First-principles data

Task: estimate the HSE06 result for Cr3Hf2Ir (space group P6_3/mmc, hexagonal).
Answer: density of states within about 0.4 eV of the Fermi level 0.693 states/eV per atom

Task: estimate the r2SCAN result for the (001) surface of MoRu6Al5 (space group Immm) (12.7 Å film).
Answer: work function 4.71 eV